First-principles data

| Compound | System | Method | Remark | Result |
|---|---|---|---|---|
| F-terminated TiN(111) (a full F monolayer on the sites of the next N layer) | MoO2Cl2 adsorbed, 0.93 nm² cell | transition-state theory on r2SCAN+rVV10 | not checked against measurements; includes a rearrangement of the surface | Arrhenius activation energy for molecular desorption (250 °C) 0.65 eV; log10(ν_des / s⁻¹) for desorption of the intact molecule at 250 °C 17.6; common logarithm of k_des in s⁻¹ for the molecularly adsorbed species leaving intact at 150 °C 9.9; common logarithm of k_des in s⁻¹ for the molecularly adsorbed species leaving intact at 250 °C 11.4; common logarithm of k_des in s⁻¹ for the molecularly adsorbed species leaving intact at 350 °C 12.4; common logarithm of k_des in s⁻¹ for the molecularly adsorbed species leaving intact at 450 °C 13.1 |
| Cu(100) with 0.5 ML Cl in fourfold hollows, c(2×2) | reaction RuO4 → RuO3* + O*, 1.01 nm² cell, gas at 10 Pa | transition-state theory on rev-vdW-DF2//r2SCAN+rVV10 | this method missed its lab check on sticking probabilities; a higher saddle may lie on the way; other bonds change too; the product can fall back, so it assumes a further step that takes 1 s; the saddle may be that of another motion; with estimated vibrations | log10(r_net / s⁻¹) per site at 150 °C, competing reactions neglected -14.0; log10(r_net / s⁻¹) per site at 250 °C, competing reactions neglected -13.7; log10(r_net / s⁻¹) per site at 350 °C, competing reactions neglected -13.5; log10(r_net / s⁻¹) per site at 450 °C, competing reactions neglected -13.3 |
| hydroxylated w-ZnO(0001) with 5.6 bridging OH nm⁻² | bis(ethylcyclopentadienyl)ruthenium adsorbed on a full inhibitor layer of butanethiol (bound by BuSH + OH* → C4H9S* + H2O; 5.5 per nm²), less one molecule per cell,, 1.44 nm² cell, gas at 10 Pa | transition-state theory on HSE06-D3(BJ)//r2SCAN+rVV10 | not checked against measurements; the polar slab has an unscreened field; with estimated vibrations | log10(equilibrium coverage) of the molecularly adsorbed species at 250 °C, as a fraction of sites and with reactions neglected -9.8 |
| amorphous Al2O3 surface with 7.2 F atoms per nm² | HfCl4 adsorbed on a full inhibitor layer of aniline (bound by aniline → aniline*; 0.9 per nm²), 1.11 nm² cell | transition-state theory on optB88-vdW//r2SCAN+rVV10 | not checked against measurements; one patch of a glass that a learned potential made; the slab has a lower form; with estimated vibrations | Arrhenius activation energy for molecular desorption (250 °C) 1.29 eV; common logarithm of k_des in s⁻¹ for the molecularly adsorbed species leaving intact at 150 °C 2.7; common logarithm of k_des in s⁻¹ for the molecularly adsorbed species leaving intact at 250 °C 5.7; common logarithm of k_des in s⁻¹ for the molecularly adsorbed species leaving intact at 350 °C 7.7 |
| amorphous HfO2 surface with 6.7 F atoms per nm² | reaction Mo(CO)6 → Mo(CO)5* + CO, 1.19 nm² cell, gas at 10 Pa | transition-state theory on optB88-vdW//r2SCAN+rVV10 | r2SCAN+rVV10 missed its lab check on sticking probabilities; includes a rearrangement of the surface; one patch of a glass that a learned potential made; the slab has a lower form | log10(r_net / s⁻¹) per site at 150 °C, competing reactions neglected -6.5; log10(r_net / s⁻¹) per site at 250 °C, competing reactions neglected -5.4; log10(r_net / s⁻¹) per site at 350 °C, competing reactions neglected -4.6; log10(r_net / s⁻¹) per site at 450 °C, competing reactions neglected -4.0 |
| bare Ru(0001) | tetrakis(dimethylamido)hafnium adsorbed on a full inhibitor layer of p-toluidine (bound by toluidine → C7H8N* + ½ H2; 1.9 per nm²), 1.57 nm² cell | r2SCAN+rVV10 | not checked against measurements | molecular adsorption energy (negative if bound) -0.88 eV |
| W(110), with half a layer of O in threefold hollows (2×1) | reaction [C6H5N]H* + Ru(EtCp)2 → [C6H5N]Ru(EtCp)* + EtCpH (Ru(EtCp)2 = bis(ethylcyclopentadienyl)ruthenium) at a full inhibitor layer of aniline (bound by aniline → C6H6N* + ½ H2; 3.5 per nm²), 1.70 nm² cell, gas at 10 Pa | transition-state theory on r2SCAN+rVV10 | not checked against measurements; from a constrained structure, not a true saddle; with estimated vibrations | log10(A / s⁻¹) for the reaction from the adsorbed state at 250 °C 13.5; log10(k/s⁻¹) from the adsorbed state at 250 °C -40.2 |
| Mo(110) (clean surface) | reaction C12H28NSi* → CH2* + C11H26NSi* at a full inhibitor layer of (dimethylamino)dimethyl(octyl)silane (bound by SiMe2(nOct)(NMe2) → SiC12H28N* + ½ H2; 2.6 per nm²), 1.54 nm² cell | r2SCAN+rVV10 | this method missed its lab check on layers' densities and losses; the products may lie far above their lowest places | energy change of reaction, with the products still adsorbed 0.23 eV |